compound; space group; system; experiment; method; remark; result
Sc2O2S; P-3m1; -; -; HSE06 hybrid DFT; -; calculated electronic band gap 3.25 eV
La6 Mo1 O12; R-3; (10-10) plane strained biaxially by +1.5%, remaining dimensions unchanged; -; HSEsol; -; calculated electronic band gap 3.75 eV
Al1 B2 In1 P4; Pm; -; -; DFT-LDA; -; E_form -0.06 eV per atom
Cu1 Mg3 Pt2; Cmmm; -; -; DFT-LDA; -; DOS within ~0.2 eV of EF 0.338 states/eV per atom
Cu1 Ti1 Zr2; P4/mmm; -; -; GGA-PBEsol; -; "elastic constant C13 101.7 GPa; elastic constant C33 152.4 GPa; elastic constant C44 67.89 GPa; ν (Hill average) 0.324; longitudinal sound velocity vl (polycrystalline) 5.153 km/s; transverse acoustic velocity vT in polycrystalline form 2.632 km/s"
Ga4 In1 Mg1 O8; F-43m; -; -; MS-PBEl; -; DOS within ~0.4 eV of EF 0.089 states/eV per atom
ordered Pt3Si0.5Ge1.5; C2/m; -; -; GGA-PBEsol; -; "DOS within ~0.4 eV of EF 0.356 states/eV per atom; shear modulus (VRH average) 57.92 GPa; polycrystalline Young's modulus (Hill) 158.4 GPa; largest normal-mode wavenumber at the simulation cell's Brillouin-zone center 269.9 cm^-1; E_mix (ref. Pt3Ge2 and Pt3Si2, both Cmcm) 7.041 meV per atom; ν (Hill average) 0.368"
Mo1 Nb1 S6 V1; Cm; -2% equibiaxial strain in (001); -; r2SCAN+D3(BJ); -; lowest optical phonon frequency at Γ (imaginary shown as negative) 126.2 cm^-1
Cs6 O1 Te2; P-3m1; -; -; r2SCAN+D4; -; "average high-frequency dielectric constant 4.062; long-wavelength index of refraction (isotropic average) 2.015; linear birefringence (e-ray index minus o-ray index) 0.007"
Mo1 Si2 Ta5; P-4m2; -; -; r2SCAN meta-GGA; doubtful; "phonon-limited in-plane resistivity ρab at 300 K 130.3 μΩ-cm; phonon contribution to the c-axis resistivity at 300 K 185.3 μΩ-cm; electron-phonon mass enhancement parameter λ 1.397; electron MFP at 300 K 1.231 nm"
Hg1 Mg2 Se3 Te1 Zn1; Pmm2; -; -; DFT-LDA; -; bulk modulus B0 53 GPa
PdNiSn; P4/nmm; -; -; AM05; without LO-TO splitting; highest Γ-point phonon frequency 240 cm^-1
ordered Ta0.5Nb0.5Pd; P4/mmm; -; -; MACE-MPA-0 (machine-learned potential); -; bulk modulus B0 203 GPa
Cd1 O1 Sr1 Te1; P6_3mc; -; -; HSE06 hybrid DFT; -; Debye temperature (elastic) 219.3 K
Ca2 H5 Ir1; I4mm; -; -; MS1; -; calculated electronic band gap 1.05 eV
palladium monosilicide; Pm-3m; -; PdSi (B31, Pnma): band gap 0 eV (a metal, no gap); GW (G0W0 from PBE); -; calculated electronic band gap 0.00 eV
Cl6 K2 Rb1 Sc1; R-3; -; -; r2SCAN meta-GGA; -; εs 5.6
SnBi4Se7; P-3m1; -; -; HLE17; -; harmonic mean of the directional hole effective masses 0.366 m_0
S1 Te2 Zn3; Cmc2_1; -; -; PET-OMAD-S (machine-learned potential); -; bulk modulus B0 56 GPa
Pd2Zn3; R-3m; -; -; GGA-PBEsol; -; "DOS within ~0.2 eV of EF 0.196 states/eV per atom; shear modulus (VRH average) 41.55 GPa; polycrystalline Young's modulus (Hill) 113.8 GPa; elastic constant C11 256.3 GPa; elastic constant C12 112.9 GPa; elastic constant C13 87.97 GPa"
La2Y3LiS8; P1; -; -; r2SCAN meta-GGA; doubtful: the cell and its end members may not have kept one structure; E_mix (ref. La5LiS8 and Y5LiS8, both I-4) 15.14 meV per atom
Zn5S2SeTe2; Cm; +1% biaxial strain in the (001) plane; -; r2SCAN meta-GGA; without LO-TO splitting; highest Γ-point phonon frequency 305 cm^-1
Ca2 Pd1 Zn3; R-3m; -; -; GGA-PBEsol; -; E_form -0.43 eV per atom
Br2 Hg1 I2 Pb1; C2/m; -; -; r2SCAN+D3(BJ); -; "ρ_calc 6.274 g/cm3; average nearest-neighbor distance 2.983 Å; lattice parameter a 15.25 Å; lattice constant b 4.300 Å; length of lattice vector c 7.604 Å; angle β between the conventional lattice vectors a and c 119.3 °"
CdI2-type vanadium ditelluride; -; -; -; HSE06+D3(BJ); -; net spin moment 0.48 μB per atom
A15 Ti3Ir; -; -; -; PET-OMat-S (machine-learned potential); -; E_form -0.61 eV per atom
Al1 In4 P3 Sb2; Imm2; under 6 GPa pressure; -; SevenNet-0 (machine-learned potential); -; volume per atom 26.2 Å³ per atom
Ca1 F6 Pd1; Fm-3m; -; -; r2SCAN+D3(BJ); -; εs 4.3
B1 Ga4 In1 Sb6; P3m1; -; -; PET-MAD-S 1.6+D3(BJ) (machine-learned potential); without LO-TO splitting; highest Γ-point phonon frequency 544 cm^-1
Cu2 Ni1 Sn2; P-6m2; sheared by +1.2% between the [1-100] and [0001] axes; -; MACE-MPA-0 (machine-learned potential); -; "energy difference ΔE with respect to the unstrained lattice 0.212 meV per atom; shear stress τ 0.339 GPa"
CdCN2; R-3m; +1.5% uniaxial strain along [11-20]; -; BLYP; -; calculated lowest direct band-gap energy E_dir 2.222 eV
alpha-gallium(II) telluride; -; -; formation enthalpy -78.8 kJ/mol (298 K, calorimetry); DFT-LDA; doubtful: it includes the strain energy of another functional's geometry; E_form -0.29 eV per atom